According to PET-OMat-S (machine-learned potential), the (010) surface of PtNiGe2 (space group P21/c) (11.9 Å film) has a γ_surf of 0.9 J m⁻².
According to r2SCAN+rVV10, the (100) surface of Pd2Au3Ag (space group C2/m) (11.6 Å film) (remark: doubtful: it includes the strain energy of another functional's geometry) has a γ_surf of 1.4 J m⁻².
At the GGA-PBEsol level, the (001) surface of Zr2TiC3 (space group Immm) (9.7 Å film) (remark: doubtful: it includes the strain energy of another functional's geometry) shows a γ_surf of 3.4 J m⁻².
At the PET-OMat-S (machine-learned potential) level, Pb2MgSeTe2 (110) (space group I4mm, tetragonal) (12.6 Å thick film) shows a γ_surf of 0.1 J m⁻².
At the MACE-MPA-0 (machine-learned potential) level, VNbO4 (100) (space group I-4m2, tetragonal) (3.9 Å thick film) shows a γ_surf of 0.6 J m⁻².
At the GGA-PBE level, BaTaS3 (10-10) (space group P6_3/mmc, hexagonal) (12.0 Å thick film) shows a γ_surf of 0.2 J m⁻².
According to WC, B1 CaS (001) (8.5 Å thick film) (remark: doubtful: it includes the strain energy of another functional's geometry) has a γ_surf of 0.5 J m⁻².
At the LDA level, rutile VO2 (001) (4.3 Å thick film) (remark: doubtful: it includes the strain energy of another functional's geometry) shows a γ_surf of 1.9 J m⁻².
At the rev-vdW-DF2 level, PTaC2 (11-20) (space group R3m, rhombohedral) (15.2 Å thick film) (remark: doubtful: it includes the strain energy of another functional's geometry) shows a γ_surf of 0.9 J m⁻².
According to r²SCAN, CaCl2 (110) (space group Fm-3m, cubic) (9.4 Å thick film) (remark: doubtful: it includes the strain energy of another functional's geometry) has a γ_surf of 0.3 J m⁻².
At the PET-OMat-S (machine-learned potential) level, the (010) surface of ScInS3 (space group Cm) (5.7 Å film) shows a γ_surf of 0.4 J m⁻².
According to MACE-MPA-0 (machine-learned potential), CuNi3Sn2 (001) (space group Immm, orthorhombic) (6.4 Å thick film) has a γ_surf of 0.8 J m⁻².
According to WC, CoCu (11-20) (space group P-6m2, hexagonal) (7.4 Å thick film) (remark: doubtful: it includes the strain energy of another functional's geometry) has a γ_surf of 2.6 J m⁻².
At the GGA-PBE level, Ta5VC6 (100) (space group C2/m, monoclinic) (13.2 Å thick film) (remark: doubtful: it includes the strain energy of another functional's geometry) shows a γ_surf of 1.3 J m⁻².
According to PET-OMat-S (machine-learned potential), the (010) surface of In3GaN4 (space group Cm) (8.7 Å film) has a γ_surf of 1.3 J m⁻².
At the r²SCAN level, Sc2O3 (0001) (space group P-3m1, trigonal) (5.6 Å thick film) shows a γ_surf of 0.6 J m⁻².
According to PET-OMAD-S (machine-learned potential), TaWMo (010) (space group Fmm2, orthorhombic) (6.8 Å thick film) has a γ_surf of 3.1 J m⁻².
According to MACE-MPA-0 (machine-learned potential), TiSnSe4 (110) (space group Imma, orthorhombic) (5.2 Å thick film) has a γ_surf of 0.2 J m⁻².
According to EAM (force field), the (110) surface of WMo6 (space group C2/m) (12.9 Å film) has a γ_surf of 2.4 J m⁻².
According to GGA-PBE, Zn3SeTe2 (11-20) (space group P3m1, trigonal) (6.4 Å thick film) has a γ_surf of 0.3 J m⁻².
At the GGA-PBE level, the (100) surface of In3P2As (space group I-4m2) (4.3 Å film) shows a γ_surf of 0.4 J m⁻².
According to GGA-PBEsol, BeGeAs2 (11-20) (space group R3m, rhombohedral) (5.7 Å thick film) has a γ_surf of 0.9 J m⁻².
According to MACE-MPA-0 (machine-learned potential), MoN (10-10) (space group P6_3/mmc, hexagonal) (7.4 Å thick film) has a γ_surf of 1.7 J m⁻².
According to GGA-PBEsol, RuCoAl2 (110) (space group Fm-3m, cubic) (4.1 Å thick film) has a γ_surf of 2.6 J m⁻².